PBEsol ΔSCF on r2SCAN+rVV10 geometries gives a surface Mo atom (bonded to 10 Mo, and to N of the adsorbate; 0.2 Å above the adsorbate-free surface's top heavy atom; one of 3 alike) beside intact adsorbed Hf(NEt2)4 on bare Mo(110) (coverage 0.65 per nm²) (remark: its lab check passed, but had no case like this) a core-level Mo 3d5/2 binding energy (from the Fermi level, calibrated to one measured line) of 227.78 eV and a core-level Mo 3d5/2 binding-energy shift (relative to the substrate's own line) of -0.12 eV. r2SCAN ΔSCF on r2SCAN+rVV10 geometries predicts that a Mo atom (bonded to 6 F, and to O of the surface) of intact adsorbed MoF6 on clean bixbyite In2O3(111) surface (adsorbate coverage of 0.56 per nm²) (remark: its lab check passed, but had no case like this; partly dissociated, with a bond stretched by over 18%; its calibration, in a metal, may not carry over; at best metastable, as a reacted form is lower; a bond of the surface opens; less sure, as electrons probably drifted into a level that the hole pulls down; functionals disagree widely; less sure for a transition metal in a compound) has a core-level Mo 3d5/2 binding energy (from the vacuum level of the adsorbate-free surface, calibrated to one measured line) of 239.10 eV. PBEsol ΔSCF on r2SCAN+rVV10 geometries predicts that a Mo atom (in ClMoO2; bonded to 2 O and Cl, and to 2 O of the surface) of reacted MoO2Cl2 (split into ClMoO2 (on O and Zr) and Cl (on Zr)) on pristine (001) facet of m-ZrO2 (adsorbate coverage of 0.93 per nm²) (remark: its lab check passed, but had no case like this; the surface is metastable, as it has a lower form; its calibration, in a metal, may not carry over; other products may be lower; less sure, as electrons probably drifted into a level that the hole pulls down; functionals disagree widely; less sure for a transition metal in a compound) has a core-level Mo 3d5/2 binding energy (from the vacuum level of the adsorbate-free surface, calibrated to one measured line) of 237.79 eV. PBEsol ΔSCF on r2SCAN geometries predicts that a Mo atom (bonded to 1 H at 1.89 Å and 8 Mo at 2.62 to 3.19 Å; bonded to the added H; in the electrode's outer plane) at H on O's site (1.0 Å outside the electrode's outer plane) in a stack of amorphous Al2O3 between Mo(110) electrodes with 6.2 more O per nm² (remark: atoms' shifts narrowly missed their lab check; one small model of the interface; the stack has a lower, rebuilt form) has a core-level Mo 3d5/2 binding energy (from the Fermi level, calibrated to one measured line) of 228.03 eV, a core-level Mo 3d binding-energy shift (relative to the mean line inside the electrode without the defect) of -0.09 eV, an initial-state part of the Mo 3d shift (relative to the mean line inside the electrode without the defect) of 0.00 eV and a final-state (screening) part of the Mo 3d shift (relative to the mean line inside the electrode without the defect) of -0.09 eV.